Computed values

orthorhombic Sb₃SiTi₅ (space group Cmcm); r²SCAN; bulk modulus B: 115 GPa